At the DFT-HSE06 level, a disordered solid solution of CuAlTe1.5Se0.5 (space group I-42d, tetragonal) shows a calculated Eg (with SOC) of 1.89 eV and a calculated band-gap bowing of 1.49 eV.